DFT results

AlVSeS₃ in P3m1 by r2SCAN+rVV10 -> calculated band-gap energy 0.0 eV